Crystal	Symmetry	Case	Method	Result
ordered Sn0.375Si0.125Ge0.5	Cm	external pressure of 0.5 GPa	r2SCAN meta-GGA	softest optical mode frequency at q = 0 (negative if unstable) 37.68 cm^-1
Ca2CdO3	P-3m1	-	r2SCAN meta-GGA	softest optical mode frequency at q = 0 (negative if unstable) 111.8 cm^-1; isotropic average of the lattice thermal conductivity tensor at 300 K 8.810 W m-1 K-1; in-plane (⊥ c) lattice thermal conductivity at 300 K 10.12 W m-1 K-1; κph ∥ c at 300 K 6.184 W m-1 K-1; isotopically pure lattice thermal conductivity κ_pure at 300 K, averaged over x, y and z 8.969 W m-1 K-1
Na2AgF3	Immm	-	r2SCAN meta-GGA	softest optical mode frequency at q = 0 (negative if unstable) 77.68 cm^-1; ε∞ (isotropic average) 2.395; long-wavelength index of refraction (isotropic average) 1.548
VWN	Imma	-	DFT (PBEsol)	softest optical mode frequency at q = 0 (negative if unstable) 139.7 cm^-1; electron-phonon coupling parameter 0.422; mean free path of electrons at 300 K 5.068 nm